Within PET-OMAD-S (machine-learned potential), In2GaAl2As5 (Imm2, #44) is found to have an elastic Debye temperature of 280.8 K.
RbK2I3 (P-3m1, #164) was studied in PBEsol, where its elastic Debye temperature equals 123.0 K.